Simulation summary

cobalt metal (P6$_{3}$/mmc, No. 194), free-standing [2$\bar{1}$$\bar{1}$0] nanowire (d = 1.27 nm), 30 atoms per repeat, 300 K, current along the wire; GGA-PBEsol (remark: not checked against measurements; a lower magnetic state may have been missed; the k-mesh may miscount a channel); G$_{ball}$ (ΔE$_{F}$ = -0.2 eV) 19.3 G₀; G$_{ball}$ (ΔE$_{F}$ = -0.1 eV) 20.6 G₀; G$_{ball}$ (ΔE$_{F}$ = +0.1 eV) 22.0 G₀; G$_{ball}$ (ΔE$_{F}$ = +0.2 eV) 22.7 G₀
titanium(III) nitride (Fm$\bar{3}$m, No. 225), free-standing [111] nanowire (d = 0.48 nm), 14 atoms per repeat, as Ti7N7, 300 K, current along the wire; r²SCAN (remark: not checked against measurements; magnetic here, unlike the bulk, perhaps spuriously; another spin state competes; very sensitive to the Fermi level); ballistic conductance G$_{b}$ 0.495 G₀; Sharvin conductance per unit cross section G$_{Sh}$/A 0.212 ×10¹⁵ S/m²; ratio of ballistic conductance per cross-sectional area to that of the bulk 0.161; conductivity relative to bulk at the same constant relaxation time 0.0401; ratio of majority-spin to total ballistic conductance 70 %
RhSi (P213), free-standing 1.06 nm diameter [100] nanowire, 32 atoms per repeat, as Rh16Si16, 300 K, current along the wire; PBEsol on rescaled r²SCAN geometries (remark: not checked against measurements); G$_{ball}$ (ΔE$_{F}$ = -0.2 eV) 2.62 G₀; G$_{ball}$ (ΔE$_{F}$ = -0.1 eV) 2.41 G₀; G$_{ball}$ (ΔE$_{F}$ = +0.1 eV) 2.27 G₀; G$_{ball}$ (ΔE$_{F}$ = +0.2 eV) 2.31 G₀
platinum (Fm$\bar{3}$m, No. 225), free-standing [111] nanowire (d = 0.73 nm), 19 atoms per repeat, 300 K, current along the wire; RPBE on rescaled PBEsol geometries (remark: not checked against measurements); ballistic conductance G$_{b}$ 5.83 G₀; Sharvin conductance per unit cross section G$_{Sh}$/A 1.03 ×10¹⁵ S/m²; ratio of ballistic conductance per cross-sectional area to that of the bulk 0.519; conductivity relative to bulk at the same constant relaxation time 0.352; ratio of majority-spin to total ballistic conductance 55 %
ruthenium monoaluminide (Pm$\bar{3}$m, No. 221), free-standing [100] nanowire (d = 0.58 nm), 6 atoms per repeat, as Al3Ru3, 300 K, current along the wire; r²SCAN (remark: not checked against measurements; magnetic here, unlike the bulk, perhaps spuriously); G$_{ball}$ (ΔE$_{F}$ = -0.2 eV) 4.69 G₀; G$_{ball}$ (ΔE$_{F}$ = -0.1 eV) 4.96 G₀; G$_{ball}$ (ΔE$_{F}$ = +0.1 eV) 4.98 G₀; G$_{ball}$ (ΔE$_{F}$ = +0.2 eV) 5.71 G₀
elemental ruthenium (P6$_{3}$/mmc, No. 194), free-standing [2$\bar{1}$$\bar{1}$0] nanowire (d = 0.94 nm), 14 atoms per repeat, 300 K, current along the wire; r²SCAN (remark: not checked against measurements; magnetic here, unlike the bulk, perhaps spuriously; functionals differ widely on its moments; its moments gain little, and may vanish with more k-points); G$_{ball}$ (ΔE$_{F}$ = -0.2 eV) 13.7 G₀; G$_{ball}$ (ΔE$_{F}$ = -0.1 eV) 14.2 G₀; G$_{ball}$ (ΔE$_{F}$ = +0.1 eV) 14.8 G₀; G$_{ball}$ (ΔE$_{F}$ = +0.2 eV) 14.9 G₀
molybdenum (Im$\bar{3}$m, No. 229), free-standing [100] nanowire (d = 0.75 nm), 9 atoms per repeat, 300 K, current along the wire; RPBE on rescaled r²SCAN geometries (remark: not checked against measurements; functionals differ widely on its moments); G$_{ball}$ (ΔE$_{F}$ = -0.2 eV) 12.0 G₀; G$_{ball}$ (ΔE$_{F}$ = -0.1 eV) 13.0 G₀; G$_{ball}$ (ΔE$_{F}$ = +0.1 eV) 12.0 G₀; G$_{ball}$ (ΔE$_{F}$ = +0.2 eV) 9.35 G₀
metallic silver (Fm$\bar{3}$m, No. 225), free-standing [100] nanowire (d = 1.31 nm), 32 atoms per repeat, 300 K, current along the wire; r²SCAN (remark: not checked against measurements); G$_{ball}$ (ΔE$_{F}$ = -0.2 eV) 10.6 G₀; G$_{ball}$ (ΔE$_{F}$ = -0.1 eV) 11.0 G₀; G$_{ball}$ (ΔE$_{F}$ = +0.1 eV) 14.2 G₀; G$_{ball}$ (ΔE$_{F}$ = +0.2 eV) 13.0 G₀
moly disilicide (I4/mmm, No. 139), free-standing [001] nanowire (d = 1.28 nm), 75 atoms per repeat, as Mo25Si50, 300 K, current along the wire; RPBE on rescaled r²SCAN geometries (remark: not checked against measurements; functionals differ widely on its moments; its moments gain little, and may vanish with more k-points; the k-mesh may miscount a channel); G$_{ball}$ (ΔE$_{F}$ = -0.2 eV) 9.44 G₀; G$_{ball}$ (ΔE$_{F}$ = -0.1 eV) 6.27 G₀; G$_{ball}$ (ΔE$_{F}$ = +0.1 eV) 7.12 G₀; G$_{ball}$ (ΔE$_{F}$ = +0.2 eV) 6.54 G₀
tungsten silicide (I4/mmm, No. 139), free-standing [001] nanowire (d = 1.03 nm), 48 atoms per repeat, as W16Si32, 300 K, current along the wire; RPBE on rescaled r²SCAN geometries (remark: not checked against measurements); G$_{ball}$ (ΔE$_{F}$ = -0.2 eV) 11.6 G₀; G$_{ball}$ (ΔE$_{F}$ = -0.1 eV) 8.67 G₀; G$_{ball}$ (ΔE$_{F}$ = +0.1 eV) 4.83 G₀; G$_{ball}$ (ΔE$_{F}$ = +0.2 eV) 6.59 G₀
niobium monoarsenide (I4$_{1}$md, No. 109), free-standing [110] nanowire (d = 0.96 nm), 20 atoms per repeat, as Nb10As10, 300 K, current along the wire; PBEsol + non-self-consistent spin-orbit coupling on rescaled r²SCAN geometries (remark: not checked against measurements; partly reconstructed from the ideal cut); G$_{ball}$ (ΔE$_{F}$ = -0.2 eV) 3.36 G₀; G$_{ball}$ (ΔE$_{F}$ = -0.1 eV) 3.22 G₀; G$_{ball}$ (ΔE$_{F}$ = +0.1 eV) 3.57 G₀; G$_{ball}$ (ΔE$_{F}$ = +0.2 eV) 3.59 G₀
nickel monoaluminide (Pm$\bar{3}$m, No. 221), free-standing [100] nanowire (d = 2.14 nm), 88 atoms per repeat, as Al44Ni44, 300 K, current along the wire; r²SCAN (remark: not checked against measurements; the k-mesh may miscount a channel); G$_{ball}$ (ΔE$_{F}$ = -0.2 eV) 38.4 G₀; G$_{ball}$ (ΔE$_{F}$ = -0.1 eV) 41.4 G₀; G$_{ball}$ (ΔE$_{F}$ = +0.1 eV) 40.0 G₀; G$_{ball}$ (ΔE$_{F}$ = +0.2 eV) 40.6 G₀
ruthenium monosilicide (Pm$\bar{3}$m, No. 221), free-standing [110] nanowire (d = 0.55 nm), 8 atoms per repeat, as Ru4Si4, 300 K, current along the wire; r²SCAN (remark: not checked against measurements; magnetic here, unlike the bulk, perhaps spuriously); G$_{ball}$ (ΔE$_{F}$ = -0.2 eV) 3.75 G₀; G$_{ball}$ (ΔE$_{F}$ = -0.1 eV) 3.17 G₀; G$_{ball}$ (ΔE$_{F}$ = +0.1 eV) 2.12 G₀; G$_{ball}$ (ΔE$_{F}$ = +0.2 eV) 3.48 G₀
IrAl (Pm$\bar{3}$m, No. 221), free-standing [110] nanowire (d = 0.49 nm), 6 atoms per repeat, as Al3Ir3, 300 K, current along the wire; PBEsol + non-self-consistent spin-orbit coupling on rescaled r²SCAN geometries (remark: not checked against measurements; functionals differ widely on its moments; its moments gain little, and may vanish with more k-points; very sensitive to the Fermi level); ballistic conductance G$_{b}$ 1.41 G₀; Sharvin conductance per unit cross section G$_{Sh}$/A 0.575 ×10¹⁵ S/m²; ratio of ballistic conductance per cross-sectional area to that of the bulk 1.87; conductivity relative to bulk at the same constant relaxation time 0.927
cobalt disilicide (Fm$\bar{3}$m, No. 225), free-standing [100] nanowire (d = 1.64 nm), 90 atoms per repeat, as Co30Si60, 300 K, current along the wire; RPBE on rescaled r²SCAN geometries (remark: not checked against measurements; partly reconstructed from the ideal cut; the k-mesh may miscount a channel); G$_{ball}$ (ΔE$_{F}$ = -0.2 eV) 11.7 G₀; G$_{ball}$ (ΔE$_{F}$ = -0.1 eV) 10.0 G₀; G$_{ball}$ (ΔE$_{F}$ = +0.1 eV) 8.95 G₀; G$_{ball}$ (ΔE$_{F}$ = +0.2 eV) 7.45 G₀
Os (P63/mmc), free-standing 1.24 nm diameter [0001] nanowire, 37 atoms per repeat, 300 K, current along the wire; PBEsol on rescaled r²SCAN geometries (remark: not checked against measurements; functionals differ widely on its moments; the k-mesh may miscount a channel); G$_{ball}$ (ΔE$_{F}$ = -0.2 eV) 16.0 G₀; G$_{ball}$ (ΔE$_{F}$ = -0.1 eV) 14.3 G₀; G$_{ball}$ (ΔE$_{F}$ = +0.1 eV) 14.9 G₀; G$_{ball}$ (ΔE$_{F}$ = +0.2 eV) 14.0 G₀